Simulation summary

r2SCAN run on rhombohedral Al2N3Ti5 (R-3m, #166) finished: lightness (L*) = 77, CIE 1976 a* coordinate = 1, CIE 1976 b* coordinate = -2, C* (CIELAB color) = 2
r2SCAN run on tetragonal As3GeIr4Sr2 (P-4m2, #115) finished: lightness (L*) = 74, CIE 1976 a* coordinate = 2, CIE 1976 b* coordinate = 6, C* (CIELAB color) = 7
r²SCAN+rVV10 run on monoclinic Cu2HgS2SnTe2 (C2, #5) finished: lightness (L*) = 63, CIE 1976 a* coordinate = 0.00, CIE 1976 b* coordinate = 1, C* (CIELAB color) = 1
r2SCAN run on hexagonal FePd5 (P-62m, #189) finished: lightness (L*) = 84, CIE 1976 a* coordinate = 0.00, CIE 1976 b* coordinate = 1, C* (CIELAB color) = 1
r2SCAN run on rhombohedral Ca2Cu3Mg (R-3m, #166) finished: lightness (L*) = 90, CIE 1976 a* coordinate = -3, CIE 1976 b* coordinate = 22, C* (CIELAB color) = 22
r2SCAN run on orthorhombic Rh6SiZn5 (Immm, #71) finished: lightness (L*) = 76, CIE 1976 a* coordinate = -2, CIE 1976 b* coordinate = -1, C* (CIELAB color) = 2
r2SCAN run on orthorhombic Ge6Ta5Ti5 (Amm2, #38) finished: lightness (L*) = 77, CIE 1976 a* coordinate = 0.00, CIE 1976 b* coordinate = 3, C* (CIELAB color) = 3
r2SCAN run on hexagonal CuNbPd (P-6m2, #187) finished: lightness (L*) = 79, CIE 1976 a* coordinate = 0.00, CIE 1976 b* coordinate = -6, C* (CIELAB color) = 6
r2SCAN run on PdAg5Au6 (C2/m) finished: lightness (L*) = 86, CIE 1976 a* coordinate = 1, CIE 1976 b* coordinate = 18, C* (CIELAB color) = 18
r2SCAN run on rhombohedral Ir3Mg2Ti2 (R-3m, #166) finished: lightness (L*) = 74, CIE 1976 a* coordinate = 1, CIE 1976 b* coordinate = 1, C* (CIELAB color) = 2
r2SCAN run on orthorhombic Rh5ScZr2 (Pbam, #55) finished: lightness (L*) = 78, CIE 1976 a* coordinate = 2, CIE 1976 b* coordinate = 2, C* (CIELAB color) = 3
r2SCAN run on rhombohedral Cr2Fe3Ge2 (R3m, #160) finished: lightness (L*) = 78, CIE 1976 a* coordinate = 3, CIE 1976 b* coordinate = 3, C* (CIELAB color) = 4